Calculated properties

At the r2SCAN level, Gd4Ni4Si7 (Cmcm) shows a heat of formation of -0.83 eV atom⁻¹. According to r2SCAN+U, Pb2CoWO6 (C2/m) has a maximum local moment m_max of 2.64 μB, a magnetization of 0.00 T and a ferromagnetic stabilization energy relative to the lowest competing magnetic order of -7 meV per magnetic atom.